r2SCAN run on Cd2Hg2Mg3ZnSe8 [Cm] (remark: doubtful: it includes the strain energy of another functional's geometry) finished: ΔH_mix relative to CdHgZn₂Se₄ (Pmm2) and CdHgMg₂Se₄ (Pmm2) = 1.568 meV per atom